First-principles data

YB₆ (space group Pm-3m, cubic), neutral N in an interstitial position (Nᵢ), 28 atoms/cell by GGA-PBEsol => DOS near EF (about ±0.4 eV) 0.150 states/eV per atom
In₂SbBi, Ge substitutional on Bi (Ge(Bi)) (site 2 of 3) in a sheet, 1 of 6 replaced by DFT-LDA (remark: doubtful) => DOS near EF (about ±0.4 eV) 0.347 states/eV per atom
CsTeSeO6 (space group Imma), neutral Te vacancy, 36-atom cell by GGA-PBEsol (remark: doubtful) => DOS near EF (about ±0.4 eV) 0.339 states/eV per atom
TiTaNbC₃ (space group P3m1, trigonal), P substitutional on C (P(C)) (next to 3 Ta and 3 Ti), 16.7% P-doped by GGA-PBEsol => DOS near EF (about ±0.4 eV) 0.375 states/eV per atom
MnS2 (space group Pa-3), Fe substituting for Mn, 25% Fe by RPBE => DOS near EF (about ±0.4 eV) 0.410 states/eV per atom, DOS spin polarization near EF -86.43 %, net spin magnetisation per cell 3.016 Bohr magnetons, largest local spin magnetic moment μ_spin 1.198 Bohr magnetons
Ni₄AgCuSn₂ (space group R-3m, rhombohedral), neutral vacant Cu site (Va(Cu)), 32 atoms/cell by GGA-PBE => DOS near EF (about ±0.4 eV) 0.560 states/eV per atom
MgCuAs (space group P4/nmm, tetragonal), Pt substitutional on Cu (Pt(Cu)), 1 of 8 replaced by vdW-DF-cx (remark: doubtful) => DOS near EF (about ±0.4 eV) 0.162 states/eV per atom
Ti₂TaAlC₂ (space group P6₃/mmc, hexagonal) by PW91 => DOS near EF (about ±0.4 eV) 0.349 states/eV per atom
TaWSe2Te2 (space group P3m1), As substituting for Te (next to 3 Ta), 1 in 8 by r2SCAN+D3(BJ) => DOS near EF (about ±0.4 eV) 0.385 states/eV per atom
ordered Sn₀.₁₂₅Ge₀.₈₇₅ (space group Amm2, orthorhombic), neutral vacant Sn site (Va(Sn)), 32 atoms/cell by revPBE => DOS near EF (about ±0.4 eV) 0.183 states/eV per atom
fluorite-type CoSi₂ (space group Fm-3m, cubic) by r²SCAN => DOS near EF (about ±0.4 eV) 0.332 states/eV per atom
ordered HfS₀.₅Se₀.₅Te (space group Cm, monoclinic), neutral Te interstitial (Teᵢ), 36 atoms/cell by PBE+D3(BJ) => DOS near EF (about ±0.4 eV) 0.185 states/eV per atom
NiAl4 (space group C2/m) by GGA-PBEsol => DOS near EF (about ±0.4 eV) 0.398 states/eV per atom
Ga4P3N (space group P-43m), Se substituting for N, 1 in 4 by RPBE => DOS near EF (about ±0.4 eV) 0.082 states/eV per atom
NbSn₂S₄Se₂ (space group P3m1, trigonal), Bi substitutional on Se (Bi(Se)) (next to 3 Sn), 1 of 8 replaced by PBE+D3(BJ) => DOS near EF (about ±0.4 eV) 0.345 states/eV per atom
Li₂Mg₃As₂Se (space group P4/mmm, tetragonal) by GGA-PBE => DOS near EF (about ±0.4 eV) 0.195 states/eV per atom
ordered ZrS₁.₅Se₀.₅ (space group P3m1, trigonal), neutral antisite Se on the S sublattice (Se(S)) (site 3 of 3), 24 atoms/cell by GFN1-xTB (tight binding) (remark: doubtful: it relaxed to a cell whose proportions differ from the given one's by over 8%) => DOS near EF (about ±0.4 eV) 0.596 states/eV per atom
Zr2W3Ti3Si8 (space group Pmm2) by WC => DOS near EF (about ±0.4 eV) 0.565 states/eV per atom
TiNbN2 (space group I41/amd), S substituting for N, 12.5% S by optB86b-vdW => DOS near EF (about ±0.4 eV) 0.450 states/eV per atom
NbW₂Mo₂ (space group I4mm, tetragonal), Pb substitutional on Mo (Pb(Mo)) (next to 4 Nb and 4 W), 10% Pb-doped by GGA-PBE => DOS near EF (about ±0.4 eV) 0.568 states/eV per atom
NbWS₄ (space group R3m, rhombohedral), Fe substitutional on Nb (Fe(Nb)), 1 of 4 replaced by PBE+D3(BJ) (remark: doubtful) => DOS near EF (about ±0.4 eV) 0.146 states/eV per atom
Cu4SeTe3 (space group P-6m2), P substituting for Te (site 1 of 2), 1 in 12 by GGA-PBEsol => DOS near EF (about ±0.4 eV) 0.486 states/eV per atom
MnFe₂Co₄Ni₅ (space group Pmmm, orthorhombic) by GGA-PBE => DOS near EF (about ±0.4 eV) 1.004 states/eV per atom, DOS spin polarization near EF -17.27 %, largest local spin magnetic moment μ_spin 2.722 Bohr magnetons
MoNbS₄, isolated sheet by r²SCAN (remark: doubtful) => DOS near EF (about ±0.4 eV) 0.410 states/eV per atom